First-principles data

Y4PtPTe2 (space group P2/m, no. 10) by r2SCAN+rVV10 => unscreened plasma energy of free electrons 2.68 eV, least unscreened plasma energy over polarisations 2.26 eV, lowest plasmon 15.12 eV, sunlight absorbed by an opaque piece 62 %, daylight through a 10 nm film 60 %, width of hyperbolic range 0.00 eV